At the harmonic transition-state theory on RPBE//rev-vdW-DF2 level, the reaction Ir(EtCp)(CO)2* → Ir(EtCp)(CO)* + CO* on Ir(111) (remark: an adsorbate's ring lies on the surface, and has nearly left its metal) shows a lg(k_fwd/s⁻¹) at 200 °C of 13.0, a lg(k_fwd/s⁻¹) at 300 °C of 13.1 and a lg(k_fwd/s⁻¹) at 400 °C of 13.1.

According to harmonic transition-state theory on RPBE//rev-vdW-DF2, the decomposition of surface-bound MoO2F2 to surface-bound MoOF2 and O on Mo(110) with 7.1 coadsorbed CH3 per nm² (1.12 nm² cell) (remark: may be too fast, as any rise to the separated fragments isn't counted) has a lg(k_fwd/s⁻¹) at 200 °C of 5.3, a lg(k_fwd/s⁻¹) at 300 °C of 6.7, a lg(k_fwd/s⁻¹) at 400 °C of 7.7 and a log₁₀ of the reaction probability per gas-surface collision at 300 °C, without blocking by the layer of -5.4.

According to harmonic transition-state theory on r²SCAN+rVV10//rev-vdW-DF2, the reaction Ru(cod)(CO)3* → Ru(cyclo[CCH2CH2CHCHCH2CH2CH])(CO)3* + H* on Ru(0001) precovered with 10.1 H per nm² (1.59 nm² cell, cod: 1,5-cyclooctadiene) (remark: the same calculation in rev-vdW-DF2 missed its lab check on clean surfaces' barriers; a bond is so stretched that an adsorbate may be little more than its pieces; a ligand is bound by another atom than usual; the barrier may be far too high, as the path may not begin at the reactant's lowest pose; the search may have missed a lower arrangement of the layer; only an estimate, as no saddle converged; may be too fast, as any rise to the separated fragments isn't counted) has a lg(k_fwd/s⁻¹) at 200 °C of 10.5, a lg(k_fwd/s⁻¹) at 300 °C of 10.9 and a lg(k_fwd/s⁻¹) at 400 °C of 11.3.

According to harmonic transition-state theory on RPBE//rev-vdW-DF2, the reaction Rh(hfac)(CO)2* → Rh(hfac)(CO)* + CO* on Rh(211) precovered with 1.1 hfac per nm² (1.78 nm² cell, hfac: hexafluoroacetylacetonate) (remark: may be too fast, as any rise to the separated fragments isn't counted; the reactant is unbound in this method, so this means little) has a lg(k_fwd/s⁻¹) at 200 °C of 11.9, a lg(k_fwd/s⁻¹) at 300 °C of 12.1 and a lg(k_fwd/s⁻¹) at 400 °C of 12.3.